Simulation summary

r2SCAN predicts that an O atom (bonded to 1 Ga and 2 Zn; 3.15 Å from the defect) at an O vacancy holding one H (charge +1; as H on metal; the missing O was bonded to 1 In, 1 Ga and 2 Zn; nearest metals Ga at 1.9 Å, Zn at 2.0 Å, In at 2.3 Å, Zn at 2.6 Å and Ga at 3.5 Å) in amorphous InGaZnO4 of low density (5.53 g/cm³) (remark: not checked against measurements; a learned potential made the glass; without the cell's charged background, about 0.2 eV higher per unit of positive charge; with the core hole its sign may differ) has an O 1s binding energy shift without final-state effects, relative to the O average in the defect-free film of -0.02 eV and an initial-state O 1s core-level shift (CLS) from the same atom's binding energy in the pristine structure of 0.11 eV.